Computed values

r2SCAN predicts that YPt4Al (Cmmm) has a formation energy of -1.07 eV/atom.